- β-Si₃N₄(0001) with mixed OH/NH termination (6.0 and 6.0 groups per nm², respectively), (1-ethyl-1,4-cyclohexadiene)(ethylbenzene)ruthenium adsorbed, 1.50 nm² cell: transition-state theory on ωB97M-V//r2SCAN+rVV10 (remark: not checked against measurements; the slab has a lower form) Arrhenius activation energy of molecular desorption (250 °C) 0.90 eV, log10 of the rate constant of molecular desorption in s⁻¹ (150 °C) 7.6, log10 of the rate constant of molecular desorption in s⁻¹ (250 °C) 9.7, log10 of the rate constant of molecular desorption in s⁻¹ (350 °C) 11.1, log10 of the rate constant of molecular desorption in s⁻¹ (450 °C) 12.1
- H-saturated Si(100)-2×1 (two H per dimer, one on each Si), band of the wag of CH2 bonded to two C (one mode per cell) at the reacting site after the step Si-H* + Si(nPr)Cl3 → Si-Si(nPr)Cl2* + HCl, 1.2 nm² cell: rev-vdW-DF2 (remark: the product may have lower forms) harmonic wavenumber 1315 cm-1
- H:Si₀.₅Ge₀.₅(100)-2×1 with both atoms of every dimer singly H-terminated, band of the antisymmetric Hf-N stretch of N bonded to two C and Hf (mixed with the rock of CH3 bonded to N; 2 modes per cell) at the reacting site after the step Si-H* + Hf(NMe2)4 → Si-Hf(NMe2)3* + HNMe2, 1.2 nm² cell: rev-vdW-DF2 (remark: one random arrangement of the alloy; the product may have lower forms) mean length of the stretching bonds 2.017 Å
- hydrogen interstitial (H_i) in low-density amorphous InGaZnO₄, density 5.24 g/cc, mean over 5 sites with 1 Ga + 1 Zn around the hydroxyl's O: hybrid DFT (HSE06) (remark: a learned potential made the glass; not checked against measurements) lowest single-hop barrier (charge +1, the proton moves to another O) 0.52 eV